DFT results

Q: What does LDA give for a 2D sheet of HfZrS2Te2 (+1.5% in-plane uniaxial strain perpendicular to the shortest lattice vector)?
A: The E_vac − EF is 5.3 eV.

Q: What does GFN1-xTB (tight binding) give for Ag6Cu (space group R-3)?
A: The volume is 18 Å3/atom.